HSE predicts that the (1 0 -1) surface of C12H12Dy2N2O16 in No. 2 (terminated by H (out of HO), with H (out of DyH), a half-occupied layer of O, H, O, a half-occupied layer of O, Dy (out of DyH), 2 C, O (out of HO) and H beneath, from the bulk band edges) (remark: 4f levels left out) has a VBM depth below vacuum of 7.90 eV.
HSE predicts that the (001) surface of Ca2MnTa2O8 in C2/c (ending in half a plane of O over 2 O, O, Ca2MnTa2, O, 2 O, 2 O and 2 O, from the bulk band edges) has a VBM depth below vacuum of 6.50 eV.
r2SCAN with HSE06 band edges predicts that a H_i center in Mg3 Nb2 O8 in No. 64 has a ZPL for capture of a valence-band hole (initial charge state 0) of 4.49 eV, a relaxation energy E_rel (hole capture, initial charge 0) of 0.89 eV, an average phonon energy ⟨ħω⟩ for hole trapping at a defect of charge 0 of 94 meV, a HR factor S, lower limit (h⁺ capture, charge state 0) of 9.5, a classical barrier ΔEb for non-radiative hole capture in the 0 charge state of 3.65 eV and a free-to-bound emission peak (radiative hole capture, initial q = 0) of 3.60 eV.
r2SCAN+rVV10 gives a neutral V_Pb center in Pb7 Sn1 Te8 in No. 225 (lattice site 4a (0 0 0), μ_Pb at the Pb-rich limit) an E_f (unrelaxed) of 1.50 eV and a total magnetic moment change ΔM of 0.0 μB.